Calculations on the (120) surface of wurtzite-stannite Cu2ZnGeS4 (space group Pmn21) with DFT-r2SCAN yield a surface formation energy of 0.33 J/m^2.
Calculations on the (0001) surface of K2BaO2 (space group R-3m) with r²SCAN+D4 yield a surface formation energy of 0.05 J/m^2.
With r²SCAN+rVV10, we obtain for the (31-40) surface plane of KMo3Se3 (space group P63/m, hexagonal) a surface formation energy of 0.37 J/m^2.
Calculations on the (110) surface of Pd3Se4 (space group Fd-3m) with DFT-r2SCAN yield a surface formation energy of 0.62 J/m^2.